At the r²SCAN with semicore states level, a Zn atom (bonded to 4 O at 1.97 to 2.04 Å) in amorphous indium gallium zinc oxide with an atomic ratio of In:Ga:Zn = 1:2:1 (melt-quench model no. 2, without defects) (remark: such values missed their lab check; a learned potential made the glass) shows a ⁶⁷Zn C_Q of 20.2 MHz.
According to HSE06 on r²SCAN geometries, a Zn atom (bonded to 4 O; 3.06 Å from the defect) at interstitial H (charge -1; as H on metal; nearest metals Zn at 1.6 Å, Zn at 1.7 Å, In at 2.7 Å, Zn at 2.7 Å and In at 2.8 Å) in amorphous In-Zn-O with In:Zn = 1:3 (remark: such values missed their lab check; a learned potential made the glass; usually not the lowest form at this charge) has a ⁶⁷Zn C_Q of 13.4 MHz.
According to r²SCAN with semicore states, a Zn atom (bonded to 4 O at 1.91 to 2.10 Å) in amorphous InGaZnO4 (cooled at 3 K/ps) (defect-free, quenched sample 5) (remark: such values missed their lab check; a learned potential made the glass) has a ⁶⁷Zn C_Q of -26.1 MHz.
According to LAK on r²SCAN geometries, a Zn atom (bonded to 5 O at 1.95 to 2.47 Å) in amorphous indium gallium zinc oxide with an atomic ratio of In:Ga:Zn = 5:1:6 (melt-quench model no. 1, without defects) (remark: such values missed their lab check; a learned potential made the glass; the sign means little, as η is near 1) has a ⁶⁷Zn C_Q of -16.7 MHz.